Simulation summary

PET-OMAD-S (machine-learned potential) run on TaWN (P4/nmm) finished: frequency of the lowest Γ-point optical mode (negative values denote imaginary frequencies) = 107.5 cm⁻¹
DFT (PBEsol) run on ordered Ge₀.₅Si₀.₅C (R3m), P = 10 GPa finished: frequency of the lowest Γ-point optical mode (negative values denote imaginary frequencies) = 155.2 cm⁻¹, c-axis lattice thermal conductivity at 300 K = 152.3 W m⁻¹ K⁻¹
r2SCAN meta-GGA run on Ta3In (P4/mmm), -2.4% biaxial strain in the (100) plane finished: frequency of the lowest Γ-point optical mode (negative values denote imaginary frequencies) = 109.0 cm⁻¹
PET-OMAD-S (machine-learned potential) run on BaMg2Sb2 (I4/mmm) finished: frequency of the lowest Γ-point optical mode (negative values denote imaginary frequencies) = 57.97 cm⁻¹
SevenNet-0 (machine-learned potential) run on CoNiGeSi (Pmc2₁) finished: frequency of the lowest Γ-point optical mode (negative values denote imaginary frequencies) = 105.4 cm⁻¹
GFN1-xTB (tight binding) run on SiC (Imm2), at 2 GPa finished: frequency of the lowest Γ-point optical mode (negative values denote imaginary frequencies) = 293.3 cm⁻¹
r2SCAN meta-GGA run on Ca₄Pd₄MgZn (C2/m) finished: frequency of the lowest Γ-point optical mode (negative values denote imaginary frequencies) = 74.84 cm⁻¹
r2SCAN meta-GGA run on Pd₄Se (P4̄2₁c), -3% (001) biaxial strain finished: frequency of the lowest Γ-point optical mode (negative values denote imaginary frequencies) = 67.00 cm⁻¹
rVV10 run on ZrTaSnTe₆ (P3m1) finished: frequency of the lowest Γ-point optical mode (negative values denote imaginary frequencies) = 16.30 cm⁻¹
r2SCAN meta-GGA run on ScAgCuIn (F4̄3m), -2% (001) biaxial strain finished: frequency of the lowest Γ-point optical mode (negative values denote imaginary frequencies) = 104.4 cm⁻¹
DFT (PBEsol) run on SrMgAgSn₂ (I4̄m2) finished: frequency of the lowest Γ-point optical mode (negative values denote imaginary frequencies) = 38.74 cm⁻¹, basal-plane ρe-ph at 300 K = 12.57 uOhm cm, phonon contribution to the c-axis resistivity at 300 K = 18.59 uOhm cm, electron-phonon coupling constant λ = 0.211, average distance an electron travels between collisions at 300 K = 18.27 nm
HSE06 hybrid DFT run on Ni₂InAuSn₂ (P4̄m2) finished: frequency of the lowest Γ-point optical mode (negative values denote imaginary frequencies) = 71.02 cm⁻¹
DFT (PBEsol) run on Al4AsBi3 (Pmm2) finished: frequency of the lowest Γ-point optical mode (negative values denote imaginary frequencies) = 36.52 cm⁻¹
DFT (PBEsol) run on ordered SrS₀.₂₅Se₀.₇₅ (R3̄m) finished: frequency of the lowest Γ-point optical mode (negative values denote imaginary frequencies) = 62.86 cm⁻¹, ⟨ε∞⟩ = 5.268, orientationally averaged refractive index in the long-wavelength limit = 2.295, linear birefringence (e-ray index minus o-ray index) = -0.003
DFT (PBEsol) run on TiNiAl₂ (Cmcm) finished: frequency of the lowest Γ-point optical mode (negative values denote imaginary frequencies) = 158.8 cm⁻¹, electron-phonon coupling constant λ = 0.273, average distance an electron travels between collisions at 300 K = 5.901 nm
r²SCAN+D3(BJ) run on TiP₂O₆F₂ (P3̄m1), -1.5% (0001) biaxial strain finished: frequency of the lowest Γ-point optical mode (negative values denote imaginary frequencies) = -105.5 cm⁻¹